{"compound": "In2Ga3P4Sb", "space_group": "R3m", "system": "+1.6% biaxial strain in the (0001) plane, other dimensions held", "method": "PET-MAD-S 1.6 (machine-learned potential)", "lowest zone-center optical phonon frequency (negative if imaginary) [cm^-1]": 39.59}
{"compound": "Ge1 Pd3", "space_group": "Pm-3m, #221", "system": "in the Pd3Sn lattice", "method": "r²SCAN", "lowest zone-center optical phonon frequency (negative if imaginary) [cm^-1]": -62.44}
{"compound": "Cu3 Sn1", "space_group": "I4/mmm, #139", "method": "SG4", "lowest zone-center optical phonon frequency (negative if imaginary) [cm^-1]": 108.2}
{"compound": "Co1 Ni1 Pd2", "space_group": "P4/mmm, #123", "method": "HISS", "remark": "doubtful: it relaxed to a cell whose proportions differ from the given one's by over 8%", "lowest zone-center optical phonon frequency (negative if imaginary) [cm^-1]": 110.6}
{"compound": "Mo4 Pd1", "space_group": "Fmmm, #69", "method": "GGA-PBEsol", "lowest zone-center optical phonon frequency (negative if imaginary) [cm^-1]": -74.34}
{"compound": "Al3 In3 P2 Sb4", "space_group": "P3m1, #156", "method": "GGA-PBEsol", "lowest zone-center optical phonon frequency (negative if imaginary) [cm^-1]": 25.49}
{"compound": "H2 Rb1 Si1", "space_group": "C2, #5", "system": "+2% (100) biaxial strain, out-of-plane dimension fixed", "method": "r²SCAN", "lowest zone-center optical phonon frequency (negative if imaginary) [cm^-1]": 53.42, "direction-averaged optical dielectric constant": 3.112, "n∞ (orientational average)": 1.764}
{"compound": "TiCoSi", "space_group": "P4/nmm", "system": "at 10 GPa", "method": "LDA", "lowest zone-center optical phonon frequency (negative if imaginary) [cm^-1]": 180.7}
{"compound": "Ba2 S6 Sn1 Ti1", "space_group": "Fm-3m, #225", "method": "HSE", "lowest zone-center optical phonon frequency (negative if imaginary) [cm^-1]": -127.2}
{"compound": "As5 Ti4", "space_group": "I4/m, #87", "method": "r²SCAN", "lowest zone-center optical phonon frequency (negative if imaginary) [cm^-1]": 100.6}
{"compound": "Hg2SnSiAs4", "space_group": "I-4", "system": "+2% biaxial strain in the (001) plane, other dimensions held", "method": "PET-MAD-S 1.6 (machine-learned potential)", "lowest zone-center optical phonon frequency (negative if imaginary) [cm^-1]": 36.03}
{"compound": "Hg1 Se4 Si1 Tl2", "space_group": "I-42m, #121", "system": "P = 0.5 GPa", "method": "GGA-PBEsol", "lowest zone-center optical phonon frequency (negative if imaginary) [cm^-1]": 24.65}
{"compound": "Al1 Ga2 N2 P1", "space_group": "P3m1, #156", "method": "GGA-PBEsol", "lowest zone-center optical phonon frequency (negative if imaginary) [cm^-1]": 86.72, "e-ph resistivity at 300 K (I ∥ ab) [uOhm cm]": 37.36, "c-axis ρe-ph at 300 K [uOhm cm]": 59.38, "EPC constant λ": 0.239, "300 K electron mean free path [nm]": 16.79}
{"compound": "As1 Ga1 In4 P4", "space_group": "I-4m2, #119", "system": "P = 2 GPa", "method": "GGA-PBEsol", "lowest zone-center optical phonon frequency (negative if imaginary) [cm^-1]": 43.35}
{"compound": "Al1 Nb1 Rh1 Ru1", "space_group": "I-4m2, #119", "system": "in the NbRuNiAl lattice", "method": "SevenNet-l3i5 (machine-learned potential)", "lowest zone-center optical phonon frequency (negative if imaginary) [cm^-1]": 128.3}
{"compound": "Al1 In3 P1 Sb3", "space_group": "P3m1, #156", "method": "GGA-PBEsol", "remark": "metallic, and in good metals electrons carry most of the heat; the lattice part leaves out scattering by electrons, so may be too high", "lowest zone-center optical phonon frequency (negative if imaginary) [cm^-1]": 25.99, "isotropic average of the lattice thermal conductivity tensor at 300 K [W/(m·K)]": 4.923, "300 K lattice thermal conductivity (LTC) transverse to the c axis [W/(m·K)]": 5.401, "c-axis lattice thermal conductivity at 300 K [W/(m·K)]": 3.966, "κl,avg (300 K, no isotope scattering) [W/(m·K)]": 4.935}